I-doped 2H-MoSe₂ (P63/mmc, 6.25% of Se sites substituted, 2.0×10²¹ cm⁻³), bulk layered crystal, periodic array of neutral dopants, at the undoped r2SCAN+rVV10 lattice, no spin-orbit coupling | TASK on r2SCAN+rVV10 geometries (remark: not checked against measurements) | share of the conduction band edge on I: 5.0 % | spin splitting of the conduction band edge (minority minus majority): 0.127 eV